| crystal | system | method | remark | result |
|---|---|---|---|---|
| bare TiN(100) surface | surface Ti atom (bonded to 5 N, and to N of the adsorbate; 0.1 Å below the adsorbate-free surface's top heavy atom) beside intact adsorbed NF3, adsorbate coverage of 0.86 per nm² | PBEsol ΔSCF on r2SCAN+rVV10 geometries | its lab check passed, but had no case like this; its calibration, in a metal, may not carry over; at best metastable, as a reacted form is lower | Ti 2p3/2 binding energy (referenced to the Fermi level, calibrated to one measured line) 454.73 eV |
| pristine C54 TiSi2(001) | surface Ti atom (bonded to 8 Si, and to I of the adsorbate; 0.1 Å above the adsorbate-free surface's top heavy atom; one of 2 alike) beside reacted SiH2I2 (split into SiH2 (on Si and Ti) and 2 × I (on Ti)), adsorbate coverage of 0.64 per nm² | PBEsol ΔSCF on r2SCAN+rVV10 geometries | its lab check passed, but had no case like this; the thin slab distorts; the surface is metastable, as it has a lower form; its calibration, in a metal, may not carry over; other products may be lower | Ti 2p3/2 binding energy (referenced to the Fermi level, calibrated to one measured line) 454.01 eV |
| HfO2 (monoclinic, (010) orientation) between TiN(001) electrode layers | Ti atom (bonded to 1 O at 2.07 Å and 5 N at 2.08 to 2.14 Å; bonded to the added O; in the electrode's outer plane) at interstitial O (2.1 Å into the monoclinic HfO2(010) from the electrode's outer plane) in a stack | LAK ΔSCF on r2SCAN geometries | atoms' shifts narrowly missed their lab check; one small model of the interface; the stack has a lower, rebuilt form; includes a wider rearrangement of the stack; atoms move off their sites | Ti 2p3/2 binding energy relative to the Fermi level, calibrated to one measured line 455.30 eV; Ti 2p binding energy shift with respect to the average peak position within the electrode without the defect 0.33 eV |
| TiO2(001) (anatase, hydroxylated, terminal OH at 4.7 nm⁻²) | surface Ti atom (bonded to 5 O, and to O of the adsorbate; 1.5 Å below the adsorbate-free surface's top heavy atom) beside the adsorbed product of the step O-H* + MoO2Cl2 → O-MoO2Cl* + HCl, adsorbate coverage of 0.78 per nm² | PBEsol ΔSCF on r2SCAN+rVV10 geometries | its lab check passed, but had no case like this; the real surface's full reconstruction is left out; its calibration, in a metal, may not carry over; the product may have lower forms; less sure for a transition metal in a compound | Ti 2p3/2 core-level binding energy (CLBE, from the surface's pre-adsorption vacuum level, aligned to one measured peak) 462.91 eV |